formula; case; theory; mean length of its Ge–Ge bonds with the surface prior to the kick [Å]; intra-group Ge-F bond length in the unkicked structure [Å]; net Bader (AIM) charge on the group in the pre-recoil state [e]
clean Ge(100)-p(2×2) buckled-dimer surface after addition of 4.7 F atoms per nm²; recoil ejection of GeF from the surface, center-of-mass impulse on GeF along the outward normal, with its Ge atom 1.64 Å below the highest atom and 3 Ge-Ge bonds to the substrate, cell area 1.28 nm², T = 0 K; r²SCAN; 2.48; 1.76; -0.01